Calculated properties

La2NCl3 (space group Ibam) by r2SCAN → conduction-band effective mass along a 0.89 m₀, effective mass of electrons along the crystallographic c axis 2.6 m₀, electron effective mass along b 3.8 m₀
KH3P2O6 (space group P2_1/c, no. 14) by r2SCAN → effective electron mass at 2° to the ab-plane normal 1.5 m₀, electron effective mass along b 2.6 m₀, electron effective mass along a direction 2° from [100] 4.2 m₀
MoCaO3 (space group P2_1/c, no. 14) by r2SCAN+U → electron effective mass along a direction 16° from [100] 1.9 m₀, effective electron mass at 16° to the ab-plane normal 2.6 m₀, electron effective mass along b 3.0 m₀
HfCe2Cs2S6 (space group C2/m, no. 12) by r2SCAN+rVV10 → electron effective mass along b 0.76 m₀, electron effective mass along a direction 7° from [101] 1.0 m₀, electron effective mass along a direction 4° from [10−1] 2.2 m₀
double perovskite NbAlCa2O6 by r2SCAN → effective electron mass at 14° to the ab-plane normal 1.6 m₀, electron effective mass along b 2.2 m₀, electron effective mass along a direction 14° from [100] 2.5 m₀
TlErSnCl6 (space group P312) by r2SCAN+rVV10 → in-plane electron effective mass m*ab 1.6 m₀, effective mass of electrons along the crystallographic c axis 1.6 m₀
Mo5SnO8 (space group P2_1/c, no. 14) by r2SCAN+U → me* at 7° from c 3.2 m₀, electron effective mass along b 11 m₀, me* (7° from a*) 16 m₀
K2Sc2UTe6 (space group C2/m) by r2SCAN+rVV10 → conduction-band effective mass along a 3.6 m₀, electron effective mass along b 6.2 m₀
BiCaO3 (space group R3, no. 146) by r2SCAN → in-plane electron effective mass m*ab 8.5 m₀, effective mass of electrons along the crystallographic c axis 7.5 m₀
P2TeO7 (space group P-1, no. 2) by r2SCAN → me* at 3° from c 0.74 m₀, electron effective mass along a direction 16° from [1−10] 1.2 m₀, me* (24° from a*) 5.1 m₀
C12H8AgN3O5 (space group P-1, no. 2) by r2SCAN+rVV10 → electron effective mass along a direction 28° from [1−1−1] 1.2 m₀, electron effective mass along a direction 21° from [111] 3.0 m₀
Li2C2O4 (space group P2_1/c, no. 14) by r2SCAN → conduction-band effective mass along a 2.1 m₀, electron effective mass along b 3.0 m₀
GaF3 (space group R-3c, no. 167) by r2SCAN → in-plane electron effective mass m*ab 0.54 m₀, effective mass of electrons along the crystallographic c axis 0.47 m₀
rhombohedral perovskite CoLaO3 by r2SCAN+U → in-plane electron effective mass m*ab 0.78 m₀, effective mass of electrons along the crystallographic c axis 0.83 m₀
Ge2As2Te5 (space group P-3m1, no. 164) by r2SCAN+rVV10 → in-plane electron effective mass m*ab 0.067 m₀, effective mass of electrons along the crystallographic c axis 0.31 m₀
C3HO6Tb (space group Pnma, no. 62) by r2SCAN+rVV10 → electron effective mass along b 3.2 m₀, effective mass of electrons along the crystallographic c axis 19 m₀, conduction-band effective mass along a 19 m₀